First-principles data

With MACE-MPA-0+D3(BJ) (machine-learned potential), we obtain for the (0 0 1) face of TiO2(B) (12.5 Å film) a surface energy γ of 0.65 J/m^2. In experiments on TiO2 (rutile, P42/mnm), the mean surface energy is 2.2 J/m² (anhydrous surface).
With DFT (PBEsol), we obtain for a neutral Ga-on-Al antisite in GaAlN2 (C222) (under -1.5% of biaxial strain in the (110) plane ({100} on the underlying cubic axes), 32-atom cell, from the pure elements) a ΔEf of 1.80 eV.